First-principles data

compound, symmetry, case, theory, result
hexagonal Se₂SnTa, #187, [11̄00] axis strained uniaxially by -1.5%, MACE-MPA-0 (machine-learned potential), lowest optical phonon at the zone centre (negative if imaginary) 26.02 cm⁻¹
tetragonal Na₂O₄RbSb, #121, +2% isotropic strain within the (001) plane, GGA-PBEsol, lowest optical phonon at the zone centre (negative if imaginary) 96.92 cm⁻¹; mean electronic relative permittivity 2.912; long-wavelength refractive index (mean over directions) 1.706; birefringence (extraordinary less ordinary index) 0.019
H-phase AlNTi₂, -, "under uniaxial strain of +2% in the [11̄00] direction, other dimensions fixed", GGA-PBEsol, lowest optical phonon at the zone centre (negative if imaginary) 103.7 cm⁻¹
cubic AlHfIrRu, #216, [111] axis strained uniaxially by +1%, vdW-DF2, lowest optical phonon at the zone centre (negative if imaginary) 148.3 cm⁻¹
orthorhombic CsF₃Li₂, #71, -, GGA-PBEsol, lowest optical phonon at the zone centre (negative if imaginary) 100.8 cm⁻¹
monoclinic Al₂SSe₂, #9, -, r²SCAN, lowest optical phonon at the zone centre (negative if imaginary) 74.01 cm⁻¹; mean electronic relative permittivity 4.988; long-wavelength refractive index (mean over directions) 2.233
monoclinic ordered SnS₀.₆Te₀.₄, #12, -, SevenNet-l3i5 (machine-learned potential), lowest optical phonon at the zone centre (negative if imaginary) -61.88 cm⁻¹
tetragonal Ag₂SiTe₄Zn, #121, -, MACE-MPA-0 (machine-learned potential), lowest optical phonon at the zone centre (negative if imaginary) 37.57 cm⁻¹
Pd2HgCu3, P4/mmm, -, r²SCAN, lowest optical phonon at the zone centre (negative if imaginary) 76.19 cm⁻¹
hexagonal Al₃Cu₃Rh₂, #189, -, GGA-PBEsol, lowest optical phonon at the zone centre (negative if imaginary) 71.13 cm⁻¹; resistivity from phonons at 300 K (in the basal plane) 11.43 μΩ cm; resistivity from phonons at 300 K (along c) 14.91 μΩ cm; electron-phonon coupling constant λ 0.288; electrons' mean free path at 300 K 10.87 nm
tetragonal Cd₄SSeTe₂, #111, "[001], [100] shear strain component = +4.5%", Stillinger-Weber (force field), lowest optical phonon at the zone centre (negative if imaginary) 78.14 cm⁻¹
Cs2SeF2Cl4, I4/mmm, +0.75% uniaxial strain along [110], r²SCAN, lowest optical phonon at the zone centre (negative if imaginary) -28.37 cm⁻¹; mean electronic relative permittivity 2.870; long-wavelength refractive index (mean over directions) 1.694